- amorphous oxide with a metal composition of In:Ga:Zn = 3:1:1, O atom (bonded to 2 Ga at 1.78 to 1.80 Å), quenched, defect-free, sample ID 3: r2SCAN with semicore states (remark: such values missed their lab check; a learned potential made the glass; the sign means little, as η is near 1) quadrupole coupling C_Q of ¹⁷O -5.15 MHz
- amorphous In-Ga-Zn oxide (In:Ga:Zn = 2:1:3), O atom (bonded to 1 In, 1 Ga and 2 Zn at 1.97 to 2.17 Å), defect-free, quenched sample 1: r2SCAN with semicore states (remark: such values missed their lab check; a learned potential made the glass) quadrupole coupling C_Q of ¹⁷O -3.14 MHz
- InGaZnO₄ in the amorphous state, O atom (bonded to 1 In, 1 Ga and 2 Zn; 3.35 Å from the defect) at an O vacancy (charge +2; the missing O was bonded to 1 Ga and 2 Zn; nearest metals Zn at 2.2 Å, Ga at 2.5 Å, Zn at 2.8 Å, Ga at 3.1 Å and Ga at 3.5 Å): LAK on r2SCAN geometries (remark: such values missed their lab check; a learned potential made the glass) quadrupole coupling C_Q of ¹⁷O 4.41 MHz
- amorphous oxide with a metal composition of In:Ga:Zn = 2:1:1, O atom (bonded to 2 In and 1 Ga; to 2 In, 1 Ga and 1 Zn without the defect; 1.36 Å from the defect) at interstitial H (charge -1; as a hydroxyl; nearest metals Zn at 2.1 Å, Zn at 2.3 Å, Ga at 2.3 Å, In at 2.7 Å and In at 3.0 Å): r²SCAN (remark: such values missed their lab check; a learned potential made the glass; it may ionize in a larger cell; metals trap two of the electrons, and in HSE06 such forms are almost never as stable as charge +1) quadrupole coupling C_Q of ¹⁷O -2.27 MHz, field-gradient asymmetry η 0.44
- amorphous oxide with a metal composition of In:Ga:Zn = 5:1:3, O atom (bonded to 3 In and 1 Zn; 3.80 Å from the defect) at an O vacancy holding one H (charge +1; as H on metal; the missing O was bonded to 3 In and 1 Zn; nearest metals Zn at 1.6 Å, In at 2.1 Å, In at 2.6 Å, Zn at 3.0 Å and In at 3.0 Å): HSE06 on r2SCAN geometries (remark: such values missed their lab check; a learned potential made the glass) quadrupole coupling C_Q of ¹⁷O 2.75 MHz
- amorphous In-Zn oxide (In:Zn = 1:2), O atom (bonded to 2 In and 2 Zn; 3.16 Å from the defect) at an O vacancy holding one H (charge +1; as H on metal; the missing O was bonded to 4 In; nearest metals In at 1.9 Å, In at 2.2 Å, In at 2.5 Å, Zn at 2.9 Å and In at 2.9 Å): LAK on r2SCAN geometries (remark: such values missed their lab check; a learned potential made the glass) quadrupole coupling C_Q of ¹⁷O 2.53 MHz
- amorphous ternary oxide containing indium and zinc in a mole ratio of 1 to 1, O atom (bonded to 4 In; 3.42 Å from the defect) at interstitial H (charge -1; as a hydroxyl; nearest metals Zn at 2.7 Å, In at 2.7 Å, In at 2.8 Å, Zn at 2.8 Å and In at 3.0 Å): HSE06 on r2SCAN geometries (remark: such values missed their lab check; a learned potential made the glass; it may ionize in a larger cell; metals trap two of the electrons, and in HSE06 such forms are almost never as stable as charge +1; includes a lasting rearrangement of the glass) quadrupole coupling C_Q of ¹⁷O 1.50 MHz
- amorphous In2O3, O atom (bonded to 4 In at 2.12 to 2.57 Å), defect-free, quenched sample 4: r²SCAN (remark: such values missed their lab check; a learned potential made the glass) quadrupole coupling C_Q of ¹⁷O 2.22 MHz, field-gradient asymmetry η 0.30
- amorphous oxide with a metal composition of In:Ga:Zn = 1:3:2, O atom (bonded to 2 Ga and 1 Zn; 3.07 Å from the defect) at an O vacancy (charge 0; the missing O was bonded to 1 In and 3 Ga; nearest metals Ga at 1.4 Å, Ga at 1.5 Å, Ga at 2.4 Å, In at 2.4 Å and Ga at 3.2 Å): HSE06 on r2SCAN geometries (remark: such values missed their lab check; a learned potential made the glass; the sign means little, as η is near 1) quadrupole coupling C_Q of ¹⁷O 4.40 MHz
- amorphous In-Ga-Zn oxide (In:Ga:Zn = 4:2:3), O atom (of a hydroxyl; neighbours In at 2.24 Å (which has 5 O), In at 2.26 Å (6 O), In at 2.32 Å (6 O); H at 0.984 Å; 0.98 Å from the defect) at interstitial H (charge -1; as a hydroxyl; nearest metals In at 2.3 Å, Zn at 2.5 Å, In at 2.6 Å, Zn at 2.8 Å and In at 2.9 Å): r²SCAN (remark: such values missed their lab check; a learned potential made the glass; metals trap two of the electrons, and in HSE06 such forms are almost never as stable as charge +1; includes a lasting rearrangement of the glass) quadrupole coupling C_Q of ¹⁷O -5.24 MHz, field-gradient asymmetry η 0.26
- amorphous oxide with a metal composition of In:Ga:Zn = 2:1:2, O atom (bonded to 2 In, 1 Ga and 1 Zn; 3.56 Å from the defect) at interstitial H (charge -1; as a hydroxyl; nearest metals Zn at 2.5 Å, In at 2.7 Å, Ga at 2.7 Å, Ga at 2.9 Å and Ga at 3.0 Å): r²SCAN (remark: such values missed their lab check; a learned potential made the glass; it may ionize in a larger cell; metals trap two of the electrons, and in HSE06 such forms are almost never as stable as charge +1; includes a lasting rearrangement of the glass) quadrupole coupling C_Q of ¹⁷O 2.48 MHz, field-gradient asymmetry η 0.53
- amorphous oxide with a metal composition of In:Ga:Zn = 4:1:1, O atom (bonded to 1 In, 1 Ga and 2 Zn; 2.64 Å from the defect) at an O vacancy (charge +2; the missing O was bonded to 3 In and 1 Ga; nearest metals In at 2.2 Å, Ga at 2.2 Å, In at 2.4 Å, In at 2.7 Å and Zn at 3.0 Å): HSE06 on r2SCAN geometries (remark: such values missed their lab check; a learned potential made the glass; includes a lasting rearrangement of the glass) quadrupole coupling C_Q of ¹⁷O 3.92 MHz